Simulation summary

1. H-covered Si(110), reaction Ga(CH3)3(g) + H* → Ga(CH3)2* + CH4(g) (exchange with a surface group; the two bonds swap partners) at a surface Si atom, 1.25 nm² cell: RPBE//r2SCAN+rVV10 (remark: not checked against measurements) adsorption energy prior to reaction (negative values indicate binding) 0.24 eV, energy of reaction ΔE_r (reactants and products both separated) -0.45 eV, reaction energy ΔE from non-interacting reactants to adsorbed products, desorption not included -0.36 eV, desorption energy of the gaseous byproduct -0.08 eV